DFT results

TaO(PO4) (P4/n), temperature: 1200 by PET-MAD corrected by r²SCAN -> mean linear thermal expansion coefficient from 300 to 1200 K by molecular dynamics with a DFT-corrected potential 3.5 ppm/°C, axial CTE anisotropy α_max − α_min (300–1200 K, MD with a DFT-corrected potential) 4.7 ppm/°C, magnitude of the average coefficient of linear thermal expansion between 300 and 1200 K 3.5 ppm/°C